Simulation summary

DFT (r2SCAN) gives TiMoN in No. 74 a mean density of states in a window of roughly ±0.4 eV centred on EF of 0.549 states/eV per atom.
DFT (r2SCAN) gives Co2Si in No. 225 (ferromagnetic (111) planes stacked antiferromagnetically) (remark: doubtful) a mean density of states in a window of roughly ±0.4 eV centred on EF of 1.100 states/eV per atom.
DFT-PBEsol gives Hf5ZrCN5 in Cm (-2.4% uniaxial strain along [001], other dimensions held) a mean density of states in a window of roughly ±0.4 eV centred on EF of 0.272 states/eV per atom, a strain energy of 10.67 meV atom⁻¹ and an axial stress under uniaxial loading (tensile positive) of -12.77 GPa.
PBE+D3(BJ) gives SbB5P6 in No. 38 a mean density of states in a window of roughly ±0.4 eV centred on EF of 0.283 states/eV per atom.
WC predicts that MoReS2Te2 in No. 44 ((001) plane strained biaxially by +1.2%) has a mean density of states in a window of roughly ±0.4 eV centred on EF of 0.439 states/eV per atom.
DFT-PBEsol gives Fe3Co2Ni7 in No. 25 a mean density of states in a window of roughly ±0.4 eV centred on EF of 0.837 states/eV per atom, a spin polarisation of the electronic states near the Fermi level of -50.79 % and a maximum spin magnetic moment on a single atom of 2.821 μB.
MS2 gives In3Al3N4P2 in P3m1 (at 3 GPa) a mean density of states in a window of roughly ±0.4 eV centred on EF of 0.071 states/eV per atom.
DFT (LDA) predicts that Pb3Si4C3Ge4 in No. 160 (keeping the Sn3Si4C3Ge4 lattice) has a mean density of states in a window of roughly ±0.4 eV centred on EF of 0.293 states/eV per atom.
DFT (LDA) gives Zr2WMoS8 in No. 156 (uniaxial [1-100] strain of +1.5%, laterally clamped) (remark: doubtful) a mean density of states in a window of roughly ±0.4 eV centred on EF of 0.159 states/eV per atom.
DFT-PBEsol gives MoTe2 in No. 205 a mean density of states in a window of roughly ±0.4 eV centred on EF of 0.625 states/eV per atom, a spin polarisation of the electronic states near the Fermi level of -51.00 % and a maximum spin magnetic moment on a single atom of 1.788 μB.
DFT-PBE predicts that Ti2NbMoO8 in No. 6 (remark: doubtful) has a mean density of states in a window of roughly ±0.4 eV centred on EF of 0.386 states/eV per atom and a maximum spin magnetic moment on a single atom of 1.014 μB.
revPBE predicts that CoInNi in No. 156 (keeping the CoAgNi lattice) has a mean density of states in a window of roughly ±0.4 eV centred on EF of 1.111 states/eV per atom and a maximum spin magnetic moment on a single atom of 1.526 μB.
DFT (r2SCAN) gives Ta3Nb4N7 in No. 12 (under 3 GPa) a mean density of states in a window of roughly ±0.4 eV centred on EF of 0.365 states/eV per atom.
DFT-PBE gives HfNbC2 in No. 69 a mean density of states in a window of roughly ±0.4 eV centred on EF of 0.288 states/eV per atom and an energy relative to the ordered Pmmn structure of -2.941 meV atom⁻¹.
DFT-PBE predicts that ordered Mo0.75W0.25O2 in No. 10 has a mean density of states in a window of roughly ±0.4 eV centred on EF of 0.352 states/eV per atom.
DFT-PBEsol predicts that AuCu5Sn6 in No. 164 (+3% biaxial strain parallel to (10-10), zero out-of-plane strain) has a mean density of states in a window of roughly ±0.4 eV centred on EF of 0.348 states/eV per atom, a strain energy of 19.13 meV atom⁻¹ and an avg. in-plane stress (+ = tension) of 5.251 GPa.
DFT-PBE predicts that Co3NiSi8 in R-3m has a mean density of states in a window of roughly ±0.4 eV centred on EF of 0.277 states/eV per atom.
PW91 predicts that PtTi in P4/mmm has a mean density of states in a window of roughly ±0.4 eV centred on EF of 1.139 states/eV per atom.
DFT (LDA) gives Pt7NiGe2Si6 in No. 6 (-1.6% strain applied along the [100] axis) a mean density of states in a window of roughly ±0.4 eV centred on EF of 0.259 states/eV per atom, a strain energy of 2.631 meV atom⁻¹ and an axial stress under uniaxial loading (tensile positive) of -3.549 GPa.
DFT-PBEsol gives Sr5Bi3 in No. 193 (+0.75% strain applied along the [1-100] axis) a mean density of states in a window of roughly ±0.4 eV centred on EF of 0.329 states/eV per atom, a strain energy of 0.403 meV atom⁻¹ and an axial stress under uniaxial loading (tensile positive) of 0.482 GPa.
DFT (LDA) gives ScCo4Al8 in No. 139 ((110) plane strained biaxially by -1.6%) a mean density of states in a window of roughly ±0.4 eV centred on EF of 0.655 states/eV per atom.
MS2 gives TaNbC in No. 156 (P3m1-ordered, unlike-pair fraction 50%) a mean density of states in a window of roughly ±0.4 eV centred on EF of 0.321 states/eV per atom.
DFT-PBEsol predicts that Cu2Al2HfSnO8 in No. 44 has a mean density of states in a window of roughly ±0.4 eV centred on EF of 0.289 states/eV per atom, a spin polarisation of the electronic states near the Fermi level of -30.63 % and a maximum spin magnetic moment on a single atom of 0.167 μB.
DFT (LDA) predicts that TiNbAlC in No. 164 (P-3m1-ordered, unlike-pair fraction 0%) has a mean density of states in a window of roughly ±0.4 eV centred on EF of 0.357 states/eV per atom.